Calculated properties

Compound, Case, Method, Remark, Quadrupole coupling C_Q of ¹¹⁵In [MHz]
amorphous InGaZnO4 (cooled at 3 K/ps), "In atom (bonded to 5 O; 3.86 Å from the defect) at an O vacancy (charge +2; the missing O was bonded to 1 In, 1 Ga and 2 Zn; nearest metals Zn at 1.8 Å, Zn at 1.8 Å, Ga at 2.7 Å, In at 3.0 Å and Zn at 3.0 Å)", HSE06 on r²SCAN geometries, "such values missed their lab check, which had only other elements; a learned potential made the glass; includes a lasting rearrangement of the glass", 167